Simulation summary

Formula	Symmetry	System	Functional	Workfunction [eV]
(001) monoclinic HfTa5C4 surface	C2/m	Ta-terminated, with Ta and C beneath	r2SCAN	3.9